With r²SCAN+rVV10, we obtain for LaCs₃Br₆ (space group C2/c, no. 15) an occupied Br 4p band centre relative to the VBM of -0.92 eV.